Relaxed structures from a DFT study of a Si vacancy near the interface of SiO2 on Si(111)

They can include metastable forms and reference structures, such as a clean host or a free molecule. Learned potentials proposed many of the starting structures, and made any amorphous part.

A periodic cell (H6O85Si181), relaxed in HSE06:
272
Lattice="11.5491 0 0 0 13.3358 0 -0.2515 0.7446 30.4363" pbc="T T T"
Si 9.589 3.579 0.596
Si 7.67 0.195 0.702
Si 11.491 0.259 0.705
Si 3.789 6.881 0.746
Si 1.9 10.221 0.7
Si 9.628 10.248 0.71
Si 5.647 10.316 0.693
Si 3.838 0.365 0.781
Si 1.996 3.422 0.804
Si 0.054 6.876 0.753
Si 5.764 3.533 0.938
Si 7.645 6.824 0.88
Si 7.629 9.146 1.37
Si 1.914 12.473 1.372
Si 7.749 2.414 1.548
Si 11.496 2.464 1.504
Si 1.921 5.691 1.508
Si 9.642 5.773 1.507
Si -0.013 9.118 1.507
Si 3.802 9.11 1.511
Si 5.729 12.501 1.52
Si 9.599 12.462 1.525
Si 5.694 5.772 1.615
Si 3.862 2.454 1.798
Si 1.938 12.452 3.726
Si 7.666 9.139 3.773
Si 11.515 2.432 3.89
Si 1.898 5.732 3.868
Si 5.72 5.774 3.946
Si 9.627 5.778 3.867
Si -0.01 9.125 3.859
Si 3.83 9.109 3.857
Si 5.763 12.469 3.87
Si 9.632 12.47 3.891
Si 7.785 2.404 3.96
Si 3.849 2.439 4.085
Si 1.881 1.275 4.646
Si 7.69 4.668 4.643
Si 1.899 7.979 4.607
Si 5.762 8.019 4.643
Si 9.591 8.034 4.608
Si 3.831 11.343 4.614
Si 7.692 11.345 4.627
Si 0.039 11.376 4.598
Si 5.81 1.332 4.704
Si -0.032 4.651 4.677
Si 3.798 4.674 4.749
Si 9.707 1.276 4.899
Si 0.24 11.7 6.927
Si 1.688 0.925 6.958
Si 5.746 1.36 7.03
Si 11.481 4.646 7.021
Si 7.659 4.709 6.99
Si 1.875 8.013 6.952
Si 5.734 7.987 6.994
Si 9.64 8.142 6.974
Si 3.888 11.319 6.975
Si 7.714 11.363 6.988
Si 3.697 4.587 7.068
Si 9.721 1.252 7.408
Si 1.924 10.255 7.713
Si 9.761 10.463 7.74
Si 3.803 0.2 7.752
Si 7.638 0.229 7.839
Si 1.742 3.326 7.764
Si 5.718 3.599 7.769
Si 9.547 3.572 7.825
Si -0.044 6.912 7.755
Si 3.768 6.869 7.77
Si 7.703 6.964 7.774
Si 5.795 10.215 7.77
Si 11.13 0.408 9.806
Si 3.675 0.272 10.104
Si 1.782 3.562 10.102
Si 5.681 3.616 10.107
Si 3.738 6.945 10.106
Si 7.598 6.977 10.132
Si 11.464 6.959 10.109
Si 1.797 10.296 10.055
Si 5.679 10.282 10.118
Si 9.558 10.328 10.099
Si 7.503 0.249 10.164
Si 9.485 3.681 10.152
Si 1.614 12.571 10.654
Si 3.724 9.184 10.846
Si 3.744 2.517 10.864
Si 7.588 2.489 10.898
Si 11.366 2.507 10.865
Si 1.823 5.804 10.873
Si 5.659 5.836 10.896
Si 9.524 5.895 10.908
Si 7.626 9.21 10.888
Si 11.443 9.176 10.917
Si 5.582 12.489 10.937
Si 9.437 12.529 10.94
Si 1.703 12.502 13.066
Si 7.606 2.485 13.239
Si 11.404 2.491 13.209
Si 3.767 2.555 13.21
Si 1.835 5.817 13.237
Si 9.543 5.867 13.245
Si 3.718 9.174 13.18
Si 5.65 5.822 13.253
Si 7.616 9.196 13.252
Si 11.417 9.157 13.295
Si 5.625 12.501 13.289
Si 9.444 12.521 13.315
Si 1.826 1.388 13.797
Si 7.621 4.722 13.931
Si 5.66 8.075 13.913
Si 3.65 11.395 13.931
Si 5.659 1.418 14.017
Si -0.098 4.713 14
Si 1.827 8.042 14.013
Si 11.372 11.402 14.025
Si 9.516 1.408 14.115
Si 9.479 8.048 14.131
Si 3.728 4.744 14.154
Si 7.526 11.38 14.159
Si 1.883 1.355 16.081
Si 7.656 4.676 16.244
Si 5.657 8.059 16.23
Si -0.056 4.722 16.349
Si 3.663 11.362 16.291
Si 5.668 1.427 16.361
Si 1.841 8.046 16.368
Si 11.33 11.385 16.388
Si 9.564 1.422 16.502
Si 9.438 7.972 16.525
Si 3.733 4.752 16.597
Si 7.495 11.352 16.578
Si 0.035 13.638 17.045
Si 3.744 13.588 16.989
Si 1.782 3.459 17.119
Si 5.756 3.662 17.144
Si 7.407 6.809 17.145
Si -0.075 6.939 17.148
Si 1.715 10.284 17.056
Si 9.582 3.692 17.226
Si 5.496 10.177 17.219
Si 7.567 13.658 17.162
Si 3.817 7.071 17.276
Si 9.444 10.195 17.29
H 3.672 13.592 18.468
O 0.536 0.464 18.618
O 1.515 2.993 18.697
O 6.867 6.491 18.695
O 1.617 10.306 18.688
O 7.403 0.529 18.788
O 6.085 3.906 18.751
O 5.185 9.882 18.834
O 9.71 3.919 18.863
O 4.112 7.466 18.877
O 9.518 10.019 18.94
Si 1.192 1.636 19.524
Si 0.147 6.832 19.478
Si 6.526 5.195 19.638
Si 4.513 8.754 19.818
H 1.194 5.855 19.852
O 10.241 6.278 20.027
O 0.581 8.294 20.085
Si 1.589 9.573 20.117
O 7.948 11.704 20.132
O 2.537 1.109 20.248
Si 9.499 4.834 20.195
Si 8.014 13.311 20.159
O 9.533 13.807 20.325
O 7.905 4.926 20.43
Si 8.882 10.412 20.373
O 3.116 9.209 20.492
O 0.125 1.909 20.699
O 5.294 5.388 20.683
O 7.973 9.254 21.026
O 5.517 8.529 21.095
O 1.092 10.663 21.187
O 7.205 0.539 21.401
Si 10.633 0.903 21.418
O 10.036 10.726 21.437
O 4.759 1.398 21.547
O 10.096 4.171 21.522
Si 3.162 1.474 21.684
O -0.17 12.907 21.932
Si 6.704 9.162 22.027
Si -0.129 11.296 22.01
O 2.712 2.97 22.119
Si 5.186 5.511 22.294
Si 6.025 0.896 22.398
O 10.013 1.788 22.631
O 1.404 6.857 22.59
O 6.313 10.615 22.622
O 6.644 6.071 22.682
O 3.95 6.453 22.784
O 2.64 13.785 22.833
Si 10.419 3.352 22.861
H 0.616 7.254 22.96
O 5.109 4.109 23.094
O 0.416 3.443 23.215
O 5.598 12.972 23.279
O 6.572 2.008 23.413
O 7.115 8.385 23.409
Si 1.977 3.398 23.503
O 0.03 10.836 23.536
Si 2.552 6.356 23.618
Si 6.05 11.568 23.892
Si 7.044 6.885 24.001
O 9.694 4.003 24.134
O 2.428 4.818 24.056
Si 5.984 3.287 24.171
Si 2.267 0.713 24.394
O 2.337 2.304 24.638
O 8.438 6.321 24.632
O 0.752 13.6 24.666
O 7.227 4.064 24.817
O 4.821 11.067 24.804
O 7.336 11.759 24.875
H 9.855 13.131 24.916
O 2.361 7.146 25.028
Si 0.722 10.585 24.961
O 2.302 10.883 24.969
Si 8.652 4.757 25.078
O 5.829 6.635 25.061
O 0.582 9.027 25.308
O 3.305 13.257 25.344
O 5.025 2.885 25.404
Si 3.549 11.676 25.589
Si 11.122 13.075 25.642
O 0 11.552 26.034
Si 1.458 7.935 26.109
Si 7.532 11.96 26.475
O 9.103 4.648 26.631
Si 5.752 6.298 26.647
O 8.934 11.291 26.937
O 7.486 13.515 26.898
Si 5.117 3.287 26.966
O 0.326 7.132 26.968
O 11.014 13.971 26.968
O 5.827 4.742 27.06
O 7.038 7.082 27.185
O 2.45 8.572 27.221
O 3.773 11.466 27.182
O 4.368 6.82 27.253
O 6.362 11.198 27.252
O 3.667 3.356 27.647
O 5.957 2.164 27.753
O 8.531 2.385 27.769
O 10.967 3.16 27.806
O 10.633 9.372 27.827
Si 9.445 3.694 27.901
Si 7.327 1.36 27.987
O 1.607 1.785 27.958
Si 3.747 8.067 28.043
Si 5.013 10.833 28.016
Si 0.008 1.672 28.061
O 9.468 7.051 28.121
Si 10.907 7.784 28.099
O 4.849 9.235 28.08
Si 9.322 10.279 28.135
Si 7.978 7.636 28.336
O 8.087 9.246 28.334
Si 2.73 2.641 28.736
O 9.235 4.365 29.37
O 7.367 0.795 29.496
O 11.112 1.103 29.505
O 3.396 7.617 29.542
O 9.506 11.117 29.5
O 5.111 11.368 29.528
O 3.58 1.582 29.63
O 2.013 3.79 29.644
O 0.017 7.601 29.554
H 1.655 10.879 29.647
O 7.293 7.2 29.714
H 5.438 4.234 29.887

A periodic cell (H6O85Si181, charge -1, net moment 1 μB), relaxed in HSE06:
272
Lattice="11.5491 0 0 0 13.3358 0 -0.2515 0.7446 30.4363" pbc="T T T"
Si 9.534 3.603 0.584
Si 7.574 0.199 0.656
Si 11.423 0.276 0.713
Si 9.565 10.245 0.673
Si 5.581 10.331 0.706
Si 3.752 0.393 0.826
Si 1.942 3.448 0.788
Si 0.017 6.902 0.754
Si 3.746 6.923 0.761
Si 1.83 10.285 0.768
Si 5.649 3.57 0.897
Si 7.605 6.841 0.867
Si 7.641 2.445 1.44
Si 7.566 9.157 1.361
Si 9.506 12.46 1.438
Si 11.447 2.492 1.485
Si 1.882 5.721 1.516
Si 9.602 5.792 1.5
Si 3.732 9.147 1.544
Si 11.467 9.141 1.52
Si 1.823 12.528 1.492
Si 5.644 12.519 1.528
Si 5.652 5.802 1.61
Si 3.782 2.485 1.835
Si 7.646 2.438 3.833
Si 7.588 9.145 3.762
Si 9.498 12.458 3.774
Si 11.466 2.452 3.868
Si 1.857 5.776 3.883
Si 5.682 5.797 3.943
Si 9.585 5.782 3.857
Si 3.751 9.149 3.89
Si 11.444 9.153 3.872
Si 1.797 12.515 3.868
Si 5.65 12.491 3.88
Si 3.728 2.457 4.132
Si 9.556 1.298 4.644
Si 7.649 4.666 4.623
Si 1.816 8.03 4.638
Si 5.689 8.04 4.646
Si 9.511 8.028 4.6
Si 7.581 11.352 4.604
Si 11.404 11.4 4.631
Si 5.719 1.362 4.699
Si 11.484 4.667 4.672
Si 3.715 11.384 4.657
Si 1.769 1.333 4.843
Si 3.765 4.712 4.753
Si 9.808 0.923 6.98
Si 5.748 1.376 7.033
Si 7.752 4.578 6.978
Si -0.028 4.657 7.019
Si 5.711 8.01 6.999
Si 9.539 8.055 6.967
Si 1.768 8.168 6.987
Si 7.535 11.336 6.969
Si 3.7 11.407 7.015
Si 11.187 11.783 6.959
Si 3.78 4.758 7.073
Si 1.661 1.262 7.254
Si 9.701 3.325 7.736
Si 9.503 10.307 7.74
Si 1.639 10.492 7.734
Si 7.681 0.208 7.753
Si 3.769 0.301 7.795
Si 1.898 3.55 7.799
Si 5.753 3.616 7.763
Si 7.663 6.86 7.762
Si 11.462 6.926 7.753
Si 3.727 7.012 7.775
Si 5.629 10.239 7.771
Si 0.024 0.319 9.891
Si 1.881 3.621 10.139
Si 5.764 3.607 10.105
Si 9.612 3.562 10.077
Si 7.652 6.936 10.123
Si -0.049 6.953 10.11
Si 3.789 6.966 10.116
Si 1.808 10.311 10.081
Si 5.707 10.28 10.123
Si 9.561 10.312 10.104
Si 7.686 13.57 10.102
Si 3.821 0.271 10.154
Si 3.748 9.195 10.849
Si -0.031 2.458 10.872
Si 3.83 2.527 10.882
Si 7.683 2.463 10.861
Si 1.88 5.841 10.907
Si 5.708 5.826 10.891
Si 9.588 5.809 10.851
Si -0.09 9.17 10.917
Si 7.651 9.18 10.889
Si 1.843 12.521 10.865
Si 5.752 12.496 10.923
Si 9.656 12.548 10.867
Si -0.049 2.49 13.211
Si 7.689 2.467 13.209
Si 3.845 2.553 13.226
Si 9.602 5.829 13.204
Si 3.76 9.178 13.191
Si 7.653 9.178 13.25
Si 1.849 12.467 13.209
Si 1.891 5.833 13.264
Si 5.702 5.812 13.25
Si -0.092 9.151 13.296
Si 5.732 12.494 13.283
Si 9.545 12.509 13.261
Si 1.913 1.385 13.838
Si 7.678 4.702 13.91
Si 5.699 8.065 13.914
Si 5.744 1.411 14.008
Si -0.036 4.707 14.008
Si 1.871 8.053 14.034
Si -0.102 11.391 14.044
Si 3.783 11.377 14.007
Si 9.6 1.393 14.087
Si 9.523 8.017 14.101
Si 7.629 11.373 14.142
Si 3.784 4.741 14.166
Si 1.951 1.358 16.119
Si 7.705 4.669 16.226
Si 5.697 8.056 16.231
Si 5.737 1.423 16.351
Si -0.007 4.722 16.356
Si 1.887 8.052 16.387
Si 3.75 11.356 16.354
Si 11.383 11.376 16.403
Si 9.621 1.418 16.479
Si 9.483 7.958 16.501
Si 3.783 4.747 16.609
Si 7.562 11.343 16.564
Si 0.083 13.635 17.045
Si 3.82 13.594 17.019
Si 1.826 3.462 17.145
Si 5.811 3.655 17.139
Si 7.452 6.802 17.127
Si 1.774 10.289 17.079
Si 9.627 3.688 17.217
Si -0.034 6.939 17.153
Si 5.571 10.166 17.248
Si 7.631 13.648 17.15
Si 3.861 7.065 17.282
Si 9.493 10.179 17.286
H 3.777 13.626 18.499
O 0.546 0.471 18.631
O 1.535 3.005 18.726
O 6.145 3.896 18.75
O 6.912 6.486 18.681
O 1.654 10.32 18.713
O 7.457 0.516 18.78
O 9.735 3.917 18.86
O 4.149 7.458 18.887
O 5.275 9.855 18.867
O 9.53 9.979 18.938
Si 1.205 1.64 19.534
Si 0.19 6.829 19.48
Si 6.568 5.196 19.626
Si 4.561 8.738 19.828
H 1.24 5.853 19.851
O 10.29 6.267 20.043
O 0.63 8.288 20.098
Si 1.635 9.569 20.131
O 7.978 11.688 20.135
Si 9.531 4.83 20.192
Si 8.038 13.295 20.159
O 2.546 1.099 20.256
O 7.94 4.942 20.437
Si 8.907 10.391 20.368
O 9.551 13.797 20.355
O 3.166 9.21 20.498
O 0.145 1.903 20.72
O 5.326 5.393 20.662
O 8.001 9.245 21.05
O 5.548 8.494 21.116
O 1.138 10.647 21.218
Si 10.658 0.891 21.436
O 10.075 10.711 21.415
O 7.201 13.854 21.387
O 10.112 4.147 21.518
O 4.76 1.395 21.55
Si 3.163 1.465 21.692
O -0.141 12.893 21.939
Si 6.725 9.149 22.039
Si -0.102 11.281 22.011
O 2.706 2.957 22.133
Si 5.198 5.509 22.27
Si 6.028 0.882 22.389
O 1.403 6.82 22.6
O 6.313 10.603 22.615
O 10.045 1.773 22.655
O 6.644 6.077 22.685
O 3.952 6.437 22.767
O 2.642 13.775 22.84
Si 10.427 3.346 22.867
O 5.123 4.095 23.049
H 0.627 7.239 22.97
O 0.417 3.473 23.24
O 5.592 12.96 23.268
O 6.577 1.992 23.409
O 7.124 8.386 23.433
Si 1.979 3.391 23.518
O 0.02 10.819 23.541
Si 2.564 6.337 23.62
Si 6.042 11.556 23.883
Si 7.032 6.881 24.013
Si 5.971 3.276 24.148
O 9.673 3.993 24.125
O 2.461 4.801 24.072
Si 2.26 0.699 24.399
O 2.317 2.288 24.648
O 8.424 6.309 24.638
O 0.749 13.577 24.672
O 7.205 4.053 24.809
O 4.814 11.054 24.795
O 7.325 11.746 24.864
H 9.855 13.101 24.902
O 2.375 7.135 25.026
Si 0.719 10.568 24.961
O 2.297 10.875 24.956
Si 8.632 4.743 25.073
O 5.807 6.631 25.063
O 0.59 9.007 25.299
O 3.304 13.246 25.344
O 4.981 2.884 25.36
Si 3.544 11.663 25.583
Si 11.113 13.052 25.643
O 0 11.531 26.038
Si 1.47 7.923 26.109
Si 7.528 11.968 26.46
O 9.079 4.627 26.622
Si 5.733 6.271 26.646
O 7.51 13.531 26.849
Si 5.066 3.262 26.93
O 8.927 11.285 26.903
O 5.783 4.71 27.035
O 0.341 7.122 26.974
O 10.99 13.95 26.964
O 7.047 7.006 27.177
O 2.464 8.575 27.207
O 3.76 11.452 27.174
O 4.368 6.808 27.281
O 6.353 11.249 27.27
O 3.627 3.329 27.631
O 5.903 2.122 27.688
O 8.47 2.398 27.819
O 10.921 3.135 27.799
O 10.621 9.357 27.783
O 1.571 1.791 27.949
Si 9.41 3.691 27.908
Si 7.28 1.346 27.961
Si 3.756 8.079 28.045
O 4.874 9.233 28.036
Si 5.005 10.837 28.015
Si -0.024 1.655 28.061
O 9.473 7.035 28.112
Si 10.906 7.778 28.092
Si 9.302 10.253 28.088
O 8.065 9.218 28.241
Si 7.975 7.61 28.313
Si 2.685 2.647 28.741
O 9.221 4.402 29.353
O 7.255 0.744 29.451
O 11.095 1.082 29.503
O 3.389 7.677 29.55
O 9.464 11.07 29.462
O 5.056 11.35 29.531
O 1.982 3.822 29.625
O 0.003 7.629 29.554
O 3.499 1.588 29.664
O 7.283 7.215 29.697
H 1.593 11.007 29.712
H 5.226 4.307 29.852

A periodic cell (H6O85Si181, charge -2), relaxed in HSE06:
272
Lattice="11.5491 0 0 0 13.3358 0 -0.2515 0.7446 30.4363" pbc="T T T"
Si 9.553 3.612 0.609
Si 7.626 0.213 0.73
Si 5.601 10.349 0.718
Si 9.59 10.272 0.737
Si 11.449 0.287 0.768
Si 1.951 3.451 0.831
Si 0.028 6.929 0.79
Si 3.752 6.931 0.761
Si 1.839 10.303 0.808
Si 3.775 0.396 0.88
Si 7.616 6.858 0.881
Si 5.674 3.563 0.962
Si 7.585 9.176 1.389
Si 7.68 2.456 1.516
Si 11.456 2.499 1.541
Si 1.891 5.727 1.525
Si 9.613 5.807 1.51
Si 3.751 9.157 1.548
Si 5.658 5.817 1.611
Si 11.487 9.165 1.594
Si 1.842 12.536 1.559
Si 5.678 12.528 1.563
Si 9.555 12.481 1.568
Si 3.787 2.488 1.885
Si 7.619 9.169 3.792
Si 7.705 2.447 3.917
Si 11.469 2.467 3.933
Si 1.869 5.778 3.885
Si 5.686 5.823 3.937
Si 9.596 5.804 3.867
Si 3.775 9.16 3.896
Si 1.824 12.513 3.94
Si 5.697 12.499 3.914
Si 9.576 12.496 3.941
Si 11.476 9.201 3.958
Si 3.741 2.457 4.181
Si 7.646 4.703 4.625
Si 1.848 8.019 4.641
Si 9.537 8.042 4.624
Si 5.746 1.374 4.715
Si 11.491 4.691 4.691
Si 5.712 8.062 4.658
Si 3.761 11.387 4.686
Si 7.631 11.371 4.656
Si 3.779 4.722 4.754
Si 11.476 11.426 4.841
Si 1.769 1.334 4.896
Si 9.607 1.34 4.852
Si 5.748 1.355 7.039
Si -0.058 4.692 7.034
Si 7.643 4.717 6.973
Si 1.86 8.026 6.984
Si 9.546 8.042 6.986
Si 5.717 8.072 7.011
Si 3.763 11.388 7.04
Si 7.656 11.374 7.014
Si 3.793 4.725 7.069
Si 1.707 1.292 7.311
Si 9.721 1.292 7.282
Si 11.482 11.547 7.262
Si 3.789 0.293 7.8
Si 7.663 0.262 7.801
Si 1.877 3.59 7.802
Si 5.733 3.594 7.762
Si 9.537 3.591 7.765
Si 3.791 6.949 7.784
Si 7.626 6.932 7.777
Si 11.478 6.927 7.763
Si 1.821 10.238 7.762
Si 5.71 10.291 7.788
Si 9.583 10.253 7.786
Si -0.017 0.297 8.916
Si 1.836 3.615 10.129
Si 5.737 3.578 10.101
Si 9.575 3.616 10.096
Si -0.063 6.947 10.119
Si 3.79 6.936 10.123
Si 7.621 6.931 10.137
Si 1.849 10.254 10.099
Si 5.708 10.274 10.14
Si 9.535 10.283 10.132
Si 7.648 13.541 10.131
Si 3.777 13.576 10.145
Si -0.08 2.316 10.576
Si 1.686 12.552 10.571
Si 9.693 12.562 10.702
Si 3.787 2.504 10.848
Si 7.664 2.45 10.849
Si 1.865 5.828 10.897
Si 5.694 5.79 10.893
Si 9.561 5.832 10.877
Si 3.77 9.155 10.867
Si 7.633 9.157 10.906
Si 11.457 9.159 10.914
Si 5.71 12.492 10.925
Si -0.094 2.409 12.986
Si 1.755 12.47 12.987
Si 9.524 12.493 13.123
Si 7.662 2.45 13.192
Si 3.808 2.528 13.19
Si 1.861 5.807 13.245
Si 5.683 5.787 13.248
Si 9.576 5.829 13.216
Si 3.753 9.145 13.193
Si -0.107 9.134 13.286
Si 7.633 9.158 13.256
Si 5.687 12.475 13.269
Si 1.856 1.353 13.732
Si -0.068 4.625 13.901
Si 7.658 4.681 13.909
Si 5.688 8.038 13.92
Si 3.694 11.379 13.902
Si 5.71 1.396 13.982
Si 9.59 1.357 14.002
Si 1.851 8.026 14.019
Si 11.411 11.393 13.965
Si 3.756 4.714 14.139
Si 9.508 8.012 14.115
Si 7.61 11.371 14.087
Si 1.903 1.328 16.022
Si 7.68 4.648 16.225
Si 5.682 8.026 16.23
Si 5.705 1.4 16.326
Si -0.036 4.662 16.27
Si 3.694 11.337 16.266
Si 11.355 11.363 16.335
Si 9.606 1.387 16.409
Si 1.867 8.025 16.369
Si 9.464 7.945 16.514
Si 7.534 11.327 16.514
Si 3.757 4.722 16.578
Si 3.769 13.571 16.945
Si 1.735 10.269 17.034
Si 0.063 13.61 17.001
Si 1.804 3.424 17.076
Si 5.78 3.63 17.125
Si 7.434 6.779 17.14
Si -0.051 6.882 17.098
Si 7.612 13.628 17.104
Si 9.608 3.649 17.179
Si 5.529 10.156 17.193
Si 3.841 7.04 17.269
Si 9.468 10.182 17.262
H 3.684 13.6 18.424
O 0.545 13.776 18.589
O 7.466 0.501 18.74
O 1.53 2.967 18.665
O 6.091 3.87 18.744
O 6.89 6.455 18.697
O 1.617 10.313 18.673
O 9.734 3.872 18.829
O 5.222 9.858 18.821
O 4.141 7.433 18.878
O 9.511 10.047 18.927
Si 0.168 6.783 19.427
Si 1.202 1.613 19.485
Si 6.544 5.155 19.625
H 1.212 5.816 19.839
Si 4.535 8.735 19.794
O 10.265 6.231 20
O 0.604 8.253 20.03
Si 1.601 9.541 20.078
Si 8.025 13.31 20.135
O 2.542 1.092 20.236
Si 9.518 4.788 20.156
O 7.925 11.704 20.182
O 9.553 13.766 20.326
O 7.926 4.878 20.413
Si 8.879 10.414 20.362
O 3.132 9.194 20.458
O 0.142 1.885 20.674
O 5.319 5.345 20.691
O 7.985 9.243 21.02
O 5.525 8.515 21.093
O 1.095 10.602 21.179
O 7.205 0.608 21.344
Si 10.662 0.874 21.398
O 10.039 10.719 21.429
O 10.107 4.128 21.495
O 4.75 1.409 21.552
Si 3.151 1.473 21.671
O -0.128 12.881 21.909
Si 6.718 9.138 22.019
Si -0.114 11.269 21.988
O 2.696 2.97 22.101
Si 5.198 5.478 22.297
Si 6.034 0.903 22.372
O 10.04 1.75 22.619
O 1.441 6.908 22.59
O 6.334 10.58 22.643
O 6.657 6.024 22.696
Si 10.415 3.321 22.841
O 3.973 6.437 22.79
O 2.631 13.791 22.83
H 0.667 7.337 22.953
O 5.097 4.087 23.119
O 0.405 3.436 23.222
O 5.631 12.95 23.22
O 6.561 1.989 23.43
O 7.133 8.347 23.395
Si 1.969 3.4 23.487
O 0.039 10.824 23.523
Si 2.568 6.365 23.618
Si 6.066 11.565 23.885
O 2.411 4.825 24.033
Si 7.052 6.855 24.005
O 9.664 3.961 24.107
Si 5.971 3.263 24.198
Si 2.27 0.724 24.392
O 2.344 2.316 24.625
O 8.445 6.288 24.635
O 0.76 13.613 24.69
O 7.216 4.039 24.843
O 4.827 11.085 24.795
Si 0.731 10.586 24.948
O 7.337 11.777 24.884
H 9.865 13.159 24.935
O 2.374 7.133 25.041
O 2.307 10.902 24.958
Si 8.652 4.723 25.079
O 5.837 6.627 25.071
O 0.607 9.025 25.293
O 3.319 13.271 25.333
O 5.014 2.865 25.434
Si 3.557 11.689 25.585
Si 11.129 13.079 25.664
O -0.002 11.545 26.019
Si 1.478 7.944 26.117
Si 7.53 11.989 26.486
O 9.124 4.62 26.624
Si 5.76 6.293 26.661
O 8.933 11.327 26.95
O 7.484 13.546 26.896
Si 5.097 3.276 26.998
O 0.348 7.165 27
O 11.027 13.942 27.01
O 5.803 4.734 27.069
O 7.068 7.046 27.183
O 2.482 8.6 27.202
O 3.772 11.479 27.176
O 4.389 6.839 27.276
O 6.356 11.242 27.266
O 3.654 3.339 27.69
O 5.94 2.16 27.786
O 8.508 2.397 27.812
O 10.955 3.133 27.828
O 10.629 9.403 27.809
Si 9.444 3.692 27.924
Si 7.314 1.361 28.021
O 1.601 1.788 27.983
Si 5.009 10.86 28.03
Si 0.006 1.653 28.108
O 9.487 7.072 28.13
Si 10.917 7.825 28.122
Si 3.764 8.096 28.053
O 4.871 9.258 28.067
Si 9.313 10.297 28.14
Si 7.988 7.644 28.334
O 8.079 9.254 28.281
Si 2.706 2.644 28.791
O 9.24 4.396 29.37
O 7.346 0.768 29.514
O 3.381 7.676 29.547
O 9.482 11.107 29.518
O 5.077 11.388 29.54
O 11.123 1.09 29.551
O 0.01 7.688 29.584
O 3.513 1.581 29.711
O 1.986 3.811 29.667
O 7.287 7.236 29.706
H 1.576 11.042 29.75
H 5.262 4.257 29.916
